First-principles data

## tetragonal AgIn3Te4 (P-4m2, No. 115)
HSE06 results
ion-clamped dielectric constant: 8.70
RI: 2.95
refractive index anisotropy (Δn): 0.409
sub-bandgap reflectance: 0.244
electronic dipole polarizability: 51.2 Å³ per formula unit

## hexagonal BaCuP (P-6m2, No. 187)
HSE06 results
ion-clamped dielectric constant: 9.69
RI: 3.11
refractive index anisotropy (Δn): 0.350
sub-bandgap reflectance: 0.264
electronic dipole polarizability: 12.4 Å³ per formula unit

## wurtzite indium(III) antimonide
HSE06 results
ion-clamped dielectric constant: 13.1
RI: 3.62
refractive index anisotropy (Δn): 0.062
sub-bandgap reflectance: 0.322
electronic dipole polarizability: 13.3 Å³ per formula unit
observed: InSb (F-43m): electronic permittivity 15.7 (used at 9-11 um), refractive index 4.2 (at 1060 nm, 298 K)

## monoclinic Ag4AlF7 (C2/m, No. 12)
r2SCAN results
remark: has imaginary modes
ion-clamped dielectric constant: 3.02
RI: 1.74
refractive index anisotropy (Δn): 0.064
sub-bandgap reflectance: 0.073
electronic dipole polarizability: 16.1 Å³ per formula unit
highest polar LO phonon frequency: 684 cm-1